With rev-vdW-DF2, we obtain for the elementary step MoOF₄* → MoOF₃* + F* on Si-covered Mo(110) with 10.7 preadsorbed Si atoms per nm² (slab cell with a surface area of 1.12 nm²) a TS Mo···F distance (bond cleavage) of 2.38 Å, an imaginary frequency of the transition state (magnitude, rigid slab) of 16 cm-1, a q_ads(TS), net Bader charge of -0.83 e and a ZPE(TS) − ZPE(reactant state) of 0.00 eV. With rev-vdW-DF2, we obtain for the reaction MoF₆* + Si* → MoF₅* + SiF* on Si-terminated Mo₃Si(110) precovered with 8.9 Si per nm² (slab cell with a surface area of 1.35 nm²) (remark: the barrier may be far too high, as the path may not begin at the reactant's lowest pose; the barrier may be too low, as DFT didn't follow the whole path; DFT didn't follow the whole path) a TS Mo···F distance (bond cleavage) of 1.98 Å, a F···Si distance in the TS geometry (bond making) of 2.23 Å, an imaginary frequency of the transition state (magnitude, rigid slab) of 119 cm-1, a q_ads(TS), net Bader charge of -0.43 e and a ZPE(TS) − ZPE(reactant state) of -0.01 eV.